NbMo$_2$CN$_2$ (P3m1, trigonal), neutral Mo vacancy (next to 6 N), relative to the pure elements, supercell of 24 atoms
functional: PET-MAD-S 1.6 (machine-learned potential)
E$_f$: 0.76 eV

β-Ge3N4 (P63/m), neutral N vacancy (site 1 of 2), 28-atom cell, Ge-rich
functional: PBEsol
E$_f$: 2.60 eV

YRh2 (Fd-3m), neutral B interstitial, 24-atom cell, Rh-rich
functional: PBE
remark: doubtful: it includes the strain energy of another functional's geometry
E$_f$: 1.73 eV

Th$_2$SiGeO$_8$ (I$\bar{4}$m2, tetragonal), neutral O interstitial, relative to the pure elements, supercell of 48 atoms
functional: r2SCAN
E$_f$: 1.48 eV